Sc4PtNi2Au in R-3m, (11-20) surface, 6.8 Å film by PBEsol => work function 3.61 eV
Ti4RhAg, (110) film, about 8 Å thick, with Au for the outermost Rh by r2SCAN => work function 4.06 eV
(110)-oriented tetragonal Sr4Mg5La surface in P4/mmm, film thickness 5.7 Å by HSE12s => work function 2.78 eV
(100)-oriented monoclinic Y2RhSn surface in P21/m, film thickness 17.4 Å by PBEsol => work function 3.83 eV
(10-10)-oriented hexagonal Zr6GeSb2 surface in P-62m, film thickness 19.5 Å by PBEsol => work function 3.81 eV
Rh3Ga, (111) surface slab, roughly 13 Å in thickness, outermost Ga sites occupied by Al by rev-vdW-DF2 => work function 5.24 eV
(010)-oriented monoclinic Ni3AgSn3 surface in Cm, film thickness 4.1 Å by HISS => work function 4.60 eV
(11-20)-oriented trigonal CoNiCu2 surface in P3m1, film thickness 7.4 Å by N12 => work function 4.03 eV
(110)-oriented monoclinic BaAuO2 surface in C2/m, film thickness 8.8 Å by r2SCAN => work function 5.12 eV
(11-20)-oriented rhombohedral Sc4Ag2CuAl surface in R-3m, film thickness 11.8 Å by r2SCAN+D3(BJ)-ATM => work function 3.74 eV
(001)-oriented monoclinic Au5Ag2 surface in C2/c, film thickness 11.2 Å by TM => work function 4.71 eV
La4Pd2Ag5 in P2/m, (001) surface, 8.9 Å film by r2SCAN => work function 3.71 eV